DFT results

[HSE06] K₅CuTeS₂ (space group P4/mmm, No. 123): calculated least direct gap = 2.73 eV, calculated band gap with spin-orbit coupling = 2.50 eV, calculated least direct gap with spin-orbit coupling = 2.66 eV
[r2SCAN] Cu₈ZnGe₂ (space group Immm, No. 71): interband ε2 (3 eV) = 9.9, interband ε2 (5 eV) = 7.2
[r2SCAN] Ba₂InGa (space group Amm2, No. 38): mean Bader basin volume (Ba) = 34.1 Å³, mean Bader basin volume (In) = 43.9 Å³, mean Bader basin volume (Ga) = 38.6 Å³
[r2SCAN+rVV10] Cs₄HfSe₄ (space group I4̄2m, No. 121): gap slope with pressure = -35.8 meV/GPa, calculated gap slope with log volume = 0.63 eV, calculated least direct gap slope with log volume = 0.63 eV, hydrostatic bulk modulus = 17.5 GPa
[r2SCAN+U+rVV10] Sr₂MnO₃Br (space group P4/nmm, No. 129): permittivity at 633 nm (ε1) = 3.8, permittivity at 633 nm (ε2) = 0.83
[r2SCAN] Ag₃Bi₂SnSe₆ (space group C2/m, No. 12): resistivity times mean free path along worst axis = 51.8 ×10⁻¹⁶ Ω m²
[r2SCAN+rVV10] β-NaOH·4H₂O: elastic constant (C44) = 5.7 GPa, elastic constant (C55) = 15.3 GPa, elastic constant (C66) = 2.3 GPa
[r2SCAN] V3W3Ge2 (space group R32): elastic constant (C11) = 418 GPa, elastic constant (C12) = 150 GPa, elastic constant (C13) = 164 GPa, elastic constant (C33) = 403 GPa, elastic constant (C44) = 152 GPa, elastic constant (C14) = 26.5 GPa
[r2SCAN+rVV10] Sr₂PdSb₂ (space group C2/m, No. 12): wavelength (dip in reflectance) = 520 nm, reflectance (dip in reflectance) = 37 %
[r2SCAN shifted to the HSE06 gap] β-LiUO2(AsO4) (space group P-1): onset of direct absorption at 1 per μm = 4.82 eV, calculated onset above band gap = 0.23 eV, onset of direct absorption at 10 per μm = 5.23 eV, direct absorption at 589 nm = 0.00 per μm, efficiency of an ideal solar cell 0.5 μm thick by direct absorption = 0.0 %
[r2SCAN shifted to the HSE06 gap] K2Mg(SO4)2·2H2O (space group P-1): refractive index at long wavelengths = 1.54, electronic permittivity = 2.37, refractive index at 589 nm = 1.55, birefringence at long wavelengths = 0.035, birefringence at 589 nm = 0.036, Abbe number = 89
[r2SCAN] Y3Mg3Co (space group Fd-3m): interband ε2 (0.5 eV) = 115, interband ε2 (0.75 eV) = 61, interband ε2 (1 eV) = 37, interband ε2 (1.25 eV) = 21, interband ε2 (1.5 eV) = 19, interband ε2 (2 eV) = 13